| Formula | Symmetry | experimental value | Theory | Result |
|---|---|---|---|---|
| TiSn9O20 | C2/m | - | DFT-r2SCAN | mass per unit volume 6.66 g/cm³; energy above the convex hull of competing phases 11 meV atom⁻¹; cohesive energy of the solid 4.99 eV atom⁻¹ |
| half-Heusler LiCdP | F-43m | - | DFT-r2SCAN | mass per unit volume 4.42 g/cm³; energy above the convex hull of competing phases -83 meV atom⁻¹; cohesive energy of the solid 2.58 eV atom⁻¹ |
| chalcopyrite LiAlTe2 | - | - | r2SCAN+rVV10 | mass per unit volume 4.05 g/cm³; energy above the convex hull of competing phases -56 meV atom⁻¹; cohesive energy of the solid 3.42 eV atom⁻¹ |
| Ca3VO6 | R-3 | - | DFT-r2SCAN | mass per unit volume 3.31 g/cm³; energy above the convex hull of competing phases 196 meV atom⁻¹; cohesive energy of the solid 5.59 eV atom⁻¹; D(EF) 0.70 per eV per atom |
| CuHg2AlS4 | I-42m | - | DFT-r2SCAN | mass per unit volume 5.88 g/cm³; energy above the convex hull of competing phases 32 meV atom⁻¹; cohesive energy of the solid 3.10 eV atom⁻¹ |
| Li2SO4·H2O | P21 | density = 2.06 g/cm³ (monoclinic, single crystal, 298 K) | r2SCAN+rVV10 | mass per unit volume 2.15 g/cm³; energy above the convex hull of competing phases -6 meV atom⁻¹; cohesive energy of the solid 4.30 eV atom⁻¹ |
| delafossite CuGaO2 | R-3m | density = 6.034 g/cm³ (X-ray) | r2SCAN+rVV10 | mass per unit volume 6.36 g/cm³; energy above the convex hull of competing phases -10 meV atom⁻¹; cohesive energy of the solid 4.77 eV atom⁻¹ |
| LiNiP3O9 | R3 | - | r2SCAN+U | mass per unit volume 2.53 g/cm³; energy above the convex hull of competing phases 51 meV atom⁻¹ |
| NaInTe2 | I4/mcm | - | r2SCAN+rVV10 | mass per unit volume 5.29 g/cm³; energy above the convex hull of competing phases -20 meV atom⁻¹; cohesive energy of the solid 2.93 eV atom⁻¹ |
| GaAlN2 | P3m1 | - | DFT-r2SCAN | mass per unit volume 4.75 g/cm³; energy above the convex hull of competing phases 8 meV atom⁻¹; cohesive energy of the solid 5.14 eV atom⁻¹ |
| YAl7N8 | Cm | - | DFT-r2SCAN | mass per unit volume 3.59 g/cm³; energy above the convex hull of competing phases 152 meV atom⁻¹; cohesive energy of the solid 5.74 eV atom⁻¹ |
| Sc4GeS2 | Cmcm | - | DFT-r2SCAN | mass per unit volume 3.87 g/cm³; energy above the convex hull of competing phases 27 meV atom⁻¹; cohesive energy of the solid 5.24 eV atom⁻¹; D(EF) 0.65 per eV per atom |